{"formula": "TiAu₄", "sg": "No. 87", "case": "-1.5% uniaxial strain parallel to [110]", "xc": "r2SCAN", "c-axis length [Å]": 4.016, "calculated density [g cm⁻³]": 16.42, "average distance from each atom to its closest neighbor [Å]": 2.810, "d_min(Au–first shell) [Å]": 2.801, "maximum distance from Au to its first-shell neighbors [Å]": 3.037, "mean transverse strain ε_trans [%]": 0.601, "lab value": "unstrained TiAu4 (NiMo4 type, I4/m): c = 3.976 Å"}
{"formula": "Li₂BaSiO₄", "sg": "No. 121", "case": "(100) biaxial strain, ε = +2%", "xc": "r2SCAN", "c-axis length [Å]": 7.169, "calculated density [g cm⁻³]": 4.012, "average distance from each atom to its closest neighbor [Å]": 1.875, "d_min(Li–first shell) [Å]": 2.062, "maximum distance from Li to its first-shell neighbors [Å]": 2.164, "(100) out-of-plane strain [%]": -1.784}